Simulation summary

Crystal	Symmetry	System	Functional	Remark	Result
MgCdZn$_2$O$_4$	R3m	Bi$_\text{Cd}$ defect, site fraction 1/4	PBEsol	doubtful	net spin magnetic moment per cell 0.132 μB; maximum spin magnetic moment on a single atom 0.009 μB
VSn2	P6422	-	HSEsol	-	density of electronic states g(E) within roughly 0.2 eV on either side of the Fermi level 0.210 states/eV per atom; spin polarization ratio near the Fermi energy -69.86 %; maximum spin magnetic moment on a single atom 1.362 μB